Formula; Symmetry; Case; Method; Remark; Result
monoclinic Al₅Ga₃P₄As₄; Cm, no. 8; -; DFT-HSE06; -; volume 22 Å³ per atom
tetragonal BaAg₂BSe₄; I4̄2m, no. 121; C at the B position (CB), 1 in 4; rev-vdW-DF2; doubtful: it includes the strain energy of another functional's geometry; substitution energy 2.5 eV
trigonal Zn₂Al₃ (112̄0); P3̄m1, no. 164; 9.8 Å film; DFT-r2SCAN; -; "mean distance to the nearest neighbour 2.707 Å; distance between the film's outermost nuclei 8.360 Å; shortest distance between two atoms 2.657 Å"
monoclinic MgPb₂SnSe₄; C2/m, no. 12; -; DFT-PBEsol; -; energy of formation -0.7 eV per atom
trigonal mercury polonide (101̄0); P3₁21, no. 152; 5.3 Å film; rev-vdW-DF2; doubtful: it includes the strain energy of another functional's geometry; surface energy 0.4 J/m²
NaSe; P63/mmc; -; SevenNet-0 (machine-learned potential); -; "elastic constant C44 7.53 GPa; Poisson's ratio (Hill average) 0.331; longitudinal speed of sound in a polycrystal 3.067 km/s; transverse speed of sound in a polycrystal 1.542 km/s; elastic Debye temperature 173.6 K"
trigonal MgPb₂S₃; P3̄m1, no. 164; Sb at the S position (SbS) (next to 3 Mg and 3 Pb), 1 in 12; DFT-HSE06; -; "calculated widest gap near the Fermi level 0.798 eV; calculated gap between filled and empty levels 0.000 eV"
Ru2Zn11In; Pmma; middle pair; PET-OMAD-S (machine-learned potential); -; interaction energy of the pair (negative for attraction) -0.103 eV
rhombohedral Ag₂RhCl₆; R3̄, no. 148; -; rVV10; -; energy of formation -0.7 eV per atom
CsAlSe2; C2/c; (001) surface, 11.1 Å film; DFT-HSE06; -; "mean distance to the nearest neighbour 2.675 Å; distance between the film's outermost nuclei 10.13 Å; shortest distance between two atoms 2.213 Å"
rhombohedral Mg₄HfZrTi₂O₁₂; R3, no. 146; -; DFT-r2SCAN; -; energy of formation -3.4 eV per atom
tetragonal BeAg₂GeS₄; I4̄, no. 82; Se at the S position (SeS), 3.12% Se; DFT-HSE06; -; "lattice constant a 5.683 Å; lattice constant c 9.896 Å; mean distance from the doped site to its 4 nearest neighbours 2.472 Å; change in volume per atom 0.480 %"
Hg2Zn3S5; Imm2; -; DFT-HSE06; -; energy of formation -0.7 eV per atom
monoclinic SrCuMnTe₃ (010); P2₁/m, no. 11; 8.3 Å film; DFT-HSE06; -; "density of states within about 0.2 eV of the Fermi level 0.224 states/eV per atom; spin polarisation near the Fermi level 97.73 %; largest spin moment on one atom 4.426 μB"
trigonal PdNi₃In₆; P3m1, no. 156; -; r2SCAN+rVV10+SOC; -; density of states within about 0.4 eV of the Fermi level 0.316 states/eV per atom
tetragonal Ti₃RhZn₂ (110); P4mm, no. 99; 4.4 Å film; PBEsol+DMFT; -; "largest lasting moment of a d shell in the paramagnet 0.494 μB; largest instantaneous moment of a d shell 1.777 μB; mass enhancement of the quasiparticles 1.331"
tetragonal ZrCuSi₂ (100); P4/nmm, no. 129; 3.7 Å film; rev-vdW-DF2; -; density of states within about 0.2 eV of the Fermi level 0.701 states/eV per atom
orthorhombic LaYIrGa (010); Amm2, no. 38; 4.2 Å film; BLYP; -; density of states within about 0.2 eV of the Fermi level 0.829 states/eV per atom
MgScCu2; Fm-3m; -; HSEsol; -; calculated band gap 0.0 eV
Nb2MoSe6; P-1; neutral Nb interstitial, 36-atom cell, from the pure elements; r2SCAN+D3(BJ); -; defect formation energy -0.1 eV
orthorhombic BaCaSi (100); Pnma, no. 62; 16.9 Å film; optPBE-vdW; -; calculated band gap 0.0 eV
monoclinic CdZn₂Se₃ (010); Cc, no. 9; 6.1 Å film; HISS; -; electron affinity 3.4 eV
rhombohedral Ga₇P₆As; R3, no. 146; neutral Ga vacancy (VGa) (site 2 of 3), 28-atom cell, from the pure elements; DFT-PBEsol; -; defect formation energy 4.1 eV
monoclinic CsSnFBr₂; P2₁/m, no. 11; -; PET-MAD-S 1.6 (machine-learned potential); -; volume 32 Å³ per atom